cristobalite-like boron phosphate, +1% [100] uniaxial strain, lateral dimensions fixed
functional: r2SCAN
energy relative to the unstrained cell: 0.247 meV/atom
uniaxial stress, positive in tension: 1.558 GPa

trigonal Cd₂AsBr [No. 156], +1% isotropic strain within the (0001) plane
functional: MACE-MPA-0+D3(BJ) (machine-learned potential)
energy relative to the unstrained cell: 1.389 meV/atom
mean in-plane stress, positive in tension: 0.703 GPa

cubic AlB₃As₄ [No. 215], -4.5% isotropic strain within the (001) plane
functional: PBEsol
energy relative to the unstrained cell: 50.03 meV/atom
mean in-plane stress, positive in tension: -11.70 GPa

monoclinic MoW₂ZrN₄ [No. 10], +1.6% [100] uniaxial strain, lateral dimensions fixed
functional: PBEsol
energy relative to the unstrained cell: 4.278 meV/atom
uniaxial stress, positive in tension: 8.467 GPa

CdZnS2 [P3m1], -4.5% biaxial strain in the (0001) plane
functional: LDA
energy relative to the unstrained cell: 34.96 meV/atom
mean in-plane stress, positive in tension: -6.014 GPa

CdI2-type MgI2 [P-3m1], +0.8% biaxial strain in the (0001) plane
functional: rVV10
energy relative to the unstrained cell: 0.763 meV/atom
mean in-plane stress, positive in tension: 0.438 GPa

monoclinic ordered Sn₀.₅Si₀.₅O₂ [No. 3], -0.8% isotropic strain within the (100) plane
functional: rigid-ion Morse (force field)
energy relative to the unstrained cell: 0.306 meV/atom
mean in-plane stress, positive in tension: -0.408 GPa

monoclinic NbTiN₂ [No. 12], -3% isotropic strain within the (001) plane
functional: MACE-MPA-0 (machine-learned potential)
energy relative to the unstrained cell: 27.70 meV/atom
mean in-plane stress, positive in tension: -15.44 GPa

SnPtCo2O4 [C2/m], +1.6% biaxial strain in the (001) plane, other dimensions held
functional: PET-OMAD-S (machine-learned potential)
energy relative to the unstrained cell: 8.151 meV/atom
mean in-plane stress, positive in tension: 7.299 GPa

Ni3PdSi4 [Pm], +2.4% uniaxial strain along [010]
functional: GFN1-xTB (tight binding)
remark: doubtful: it relaxed to a cell whose proportions differ from the given one's by over 8%
energy relative to the unstrained cell: 1.649 meV/atom
uniaxial stress, positive in tension: 1.520 GPa

cubic BaZrO3 [Pm-3m], -1.5% biaxial strain in the (001) plane
functional: CHGNet 0.3.0 (machine-learned potential)
energy relative to the unstrained cell: 6.966 meV/atom
mean in-plane stress, positive in tension: -4.764 GPa

trigonal Mo₂CrVN₄ [No. 164], -2.4% isotropic strain within the (0001) plane
functional: SevenNet-0 (machine-learned potential)
energy relative to the unstrained cell: 27.36 meV/atom
mean in-plane stress, positive in tension: -20.61 GPa